Calculations on Sc3Pt2Au (P4/mmm) with AM05 (remark: doubtful: the average over energy may be far from the value at the Fermi level itself, and can even change the other way) yield an average DOS within approximately ±0.4 eV of the Fermi level of 0.682 states/eV per atom. Calculations on CaPd6In6 (Immm) with DFT-LDA yield an average DOS within approximately ±0.4 eV of the Fermi level of 0.508 states/eV per atom. With r2SCAN meta-GGA, we obtain for Zn substituting for Ga (site 1 of 3) in Y2Cu3InGa4 (C222) (1 in 12) an average DOS within approximately ±0.4 eV of the Fermi level of 0.363 states/eV per atom. With PBEsol+SOC, we obtain for Mg2FeO4 (I41/amd) an average DOS within approximately ±0.4 eV of the Fermi level of 0.395 states/eV per atom, a max. atomic spin moment ms of 3.161 Bohr magnetons and a largest single-atom μ_orb (magnitude) of 0.003 Bohr magnetons. With HSE06 hybrid DFT, we obtain for Y substituting for Ru (site 1 of 2) in 9R-BaRuO3 (R-3m) (1 in 6) an average DOS within approximately ±0.4 eV of the Fermi level of 0.333 states/eV per atom. Calculations on Ti4AgIn3 (Fmmm) with HISS yield an average DOS within approximately ±0.4 eV of the Fermi level of 0.615 states/eV per atom. With HSE06 hybrid DFT, we obtain for Lu substituting for Pt in L10 CoPt (P4/mmm) (1 in 16) an average DOS within approximately ±0.4 eV of the Fermi level of 0.320 states/eV per atom, a spin polarisation near the Fermi level of -38.86 %, a net magnetic moment of the simulation cell (spin only) of 41.01 Bohr magnetons and a max. atomic spin moment ms of 2.453 Bohr magnetons. With DFT-LDA, we obtain for VPt2Pd (P4/mmm) an average DOS within approximately ±0.4 eV of the Fermi level of 1.038 states/eV per atom, a spin polarisation near the Fermi level of 68.82 % and a max. atomic spin moment ms of 1.393 Bohr magnetons. With HSE06+D3(BJ), we obtain for NbTe5 (Cmcm) an average DOS within approximately ±0.4 eV of the Fermi level of 0.353 states/eV per atom. Calculations on a neutral Nb-on-Ta antisite (site 2 of 2) in Ta2NbV2N5 (P3m1) (40-atom cell) with r2SCAN meta-GGA yield an average DOS within approximately ±0.4 eV of the Fermi level of 0.121 states/eV per atom. With DFT (PBEsol), we obtain for a neutral Bi self-interstitial in AuCu3Sn2Bi2 (P3m1) (32-atom cell) an average DOS within approximately ±0.4 eV of the Fermi level of 0.353 states/eV per atom. Calculations on a neutral Al-site vacancy (next to 5 Al, 5 Cu and 2 Zr) in ZrCu5Al7 (C2) (26-atom cell) with HSE06 hybrid DFT yield an average DOS within approximately ±0.4 eV of the Fermi level of 0.240 states/eV per atom. With r2SCAN meta-GGA, we obtain for N substituting for O in Zr3C2O (C2/m) (1 in 6) an average DOS within approximately ±0.4 eV of the Fermi level of 0.247 states/eV per atom. Calculations on a neutral Ti-site vacancy (site 1 of 2) in Ti4TaNb3C8 (C2/m) (48-atom cell) with HSE12s yield an average DOS within approximately ±0.4 eV of the Fermi level of 0.212 states/eV per atom. Calculations on Sn substituting for Al in La2PtAl3 (R-3m) (1 in 12) with HSE06 hybrid DFT yield an average DOS within approximately ±0.4 eV of the Fermi level of 0.472 states/eV per atom. Calculations on Ba8AuIn2 (C2/m) with DFT (PBEsol) yield an average DOS within approximately ±0.4 eV of the Fermi level of 0.995 states/eV per atom. Calculations on Ga substituting for Zn in SrCa2Zn2 (P4/mbm) (1 in 12) with DFT (PBEsol) yield an average DOS within approximately ±0.4 eV of the Fermi level of 0.817 states/eV per atom. With DFT (PBEsol), we obtain for Ti substituting for Nb in Nb2MoNi (P4/mmm) (1 in 16) an average DOS within approximately ±0.4 eV of the Fermi level of 0.884 states/eV per atom. With r2SCAN meta-GGA, we obtain for a neutral Rh-on-Ge antisite in CaPdRhGe2 (I-4m2) (25-atom cell) an average DOS within approximately ±0.4 eV of the Fermi level of 0.493 states/eV per atom. Calculations on Mg2LaNi9 (R-3m) with HISS yield an average DOS within approximately ±0.4 eV of the Fermi level of 0.237 states/eV per atom, a spin polarisation near the Fermi level of -3.87 % and a max. atomic spin moment ms of 0.712 Bohr magnetons. Calculations on In substituting for Si (8-fold site) in UFe5Si3 (P4/mmm) (1 in 12) with DFT (PBEsol) (remark: doubtful) yield an average DOS within approximately ±0.4 eV of the Fermi level of 1.059 states/eV per atom, a spin polarisation near the Fermi level of -31.74 %, a net magnetic moment of the simulation cell (spin only) of 12.74 Bohr magnetons and a max. atomic spin moment ms of 2.364 Bohr magnetons. With r2SCAN meta-GGA, we obtain for ZrPd2Sn (Fm-3m) an average DOS within approximately ±0.4 eV of the Fermi level of 0.427 states/eV per atom. Calculations on Au2Zn2In (I4/mmm) with r2SCAN meta-GGA yield an average DOS within approximately ±0.4 eV of the Fermi level of 0.309 states/eV per atom. Calculations on Sb substituting for Cr in Cr2Ir (Fd-3m) (1 in 16) with r2SCAN meta-GGA yield an average DOS within approximately ±0.4 eV of the Fermi level of 0.811 states/eV per atom. Calculations on AgMnSnSe4 (Imma) with MS-PBEl yield an average DOS within approximately ±0.4 eV of the Fermi level of 0.306 states/eV per atom, a spin polarisation near the Fermi level of 17.02 % and a max. atomic spin moment ms of 3.399 Bohr magnetons. With r2SCAN meta-GGA, we obtain for As substituting for Sn in MgMnSn (P4/nmm) (1 in 8) an average DOS within approximately ±0.4 eV of the Fermi level of 0.428 states/eV per atom, a spin polarisation near the Fermi level of -32.25 %, a net magnetic moment of the simulation cell (spin only) of 30.99 Bohr magnetons and a max. atomic spin moment ms of 4.043 Bohr magnetons. Calculations on a neutral Sn-site vacancy in Zr6RuSn2 (P-62m) (27-atom cell) with SOGGA yield an average DOS within approximately ±0.4 eV of the Fermi level of 1.084 states/eV per atom. Calculations on a neutral N vacancy (site 3 of 3) in TaW4N5 (P-6m2) (40-atom cell) with r2SCAN meta-GGA yield an average DOS within approximately ±0.4 eV of the Fermi level of 0.396 states/eV per atom. Calculations on As substituting for N in Sc2TiSnN (P4/mmm) (1 in 6) with HSE06 hybrid DFT yield an average DOS within approximately ±0.4 eV of the Fermi level of 0.636 states/eV per atom. With DFT (PBEsol), we obtain for Al substituting for Ga in MnGaGe (P4/nmm) (1 in 8) an average DOS within approximately ±0.4 eV of the Fermi level of 0.582 states/eV per atom, a spin polarisation near the Fermi level of -40.00 %, a net magnetic moment of the simulation cell (spin only) of 13.69 Bohr magnetons and a max. atomic spin moment ms of 1.837 Bohr magnetons. With r2SCAN meta-GGA, we obtain for In substituting for Al (site 3 of 3) in Co5NiAl6 (P2/m) (1 in 18) an average DOS within approximately ±0.4 eV of the Fermi level of 0.522 states/eV per atom. Calculations on a neutral Zr-site vacancy (site 2 of 2) in Zr2Ta2WC5 (Cm) (30-atom cell) with vdW-DF2 yield an average DOS within approximately ±0.4 eV of the Fermi level of 0.260 states/eV per atom.